Calculated properties

CoSi2 (space group Fm-3m), randomly placed Pt atoms on Co sites, 12.1 per 100 lattice sites, or 36% of the Co sites; r2SCAN on PBEsol geometries; approximate relative contribution of cobalt to the PDOS at E_F: 51 %; approximate relative contribution of silicon to the PDOS at E_F: 32 %; approximate relative contribution of platinum to the PDOS at E_F: 17 %
tetragonal CuAl2 (copper dialuminide) (space group I4/mcm, #140), random distribution of P on the Al sublattice, concentration 9% on the aluminum sublattice, 6.2 per 100 sites overall; r2SCAN on PBEsol geometries; approximate relative contribution of copper to the PDOS at E_F: 53 %; approximate relative contribution of aluminum to the PDOS at E_F: 40 %; approximate relative contribution of phosphorus to the PDOS at E_F: 7 %
Mo (space group Im-3m), randomly placed Zr atoms on Mo sites, 12.0 per 100 lattice sites; r2SCAN on PBEsol geometries; approximate relative contribution of molybdenum to the PDOS at E_F: 92 %; approximate relative contribution of zirconium to the PDOS at E_F: 8 %
NiSi (space group Pnma), randomly placed Mg atoms on Si sites, 3.1 per 100 lattice sites, or 6% of the Si sites; r2SCAN on PBEsol geometries; approximate relative contribution of nickel to the PDOS at E_F: 82 %; approximate relative contribution of silicon to the PDOS at E_F: 18 %; approximate relative contribution of magnesium to the PDOS at E_F: 0.0 %
orthorhombic ZrSi2 (zirconium disilicide) (space group Cmcm, #63), random distribution of Zr on the Si sublattice, concentration 18% on the silicon sublattice, 11.8 per 100 sites overall; r2SCAN on PBEsol geometries (remark: the lattice partly rebuilt itself on relaxing; a cell changed shape, which a film might not allow); approximate relative contribution of zirconium to the PDOS at E_F: 84 %; approximate relative contribution of silicon to the PDOS at E_F: 16 %